formula & system & theory & remark & core-level Hf 4f7/2 binding-energy shift (relative to the substrate's own line) [eV] & initial-state part of the Hf 4f7/2 shift (relative to the substrate's own line) [eV] & final-state (screening) part of the Hf 4f7/2 shift (relative to the substrate's own line) [eV] \\
\hline
OH-terminated amorphous HfO$_{2}$ (6.7 OH nm⁻²) & surface Hf atom (bonded to 7 O; 2.6 Å below the adsorbate-free surface's top heavy atom) beside intact adsorbed Ta(NMe2)5, adsorbed at an areal density of 0.84/nm² & r2SCAN ΔSCF on r2SCAN+rVV10 geometries & its lab check passed, but had no case like this; one small patch, and a learned potential made the glass; a bond of the surface opens; less sure for a transition metal in a compound & 0.52 & 0.41 & 0.11 \\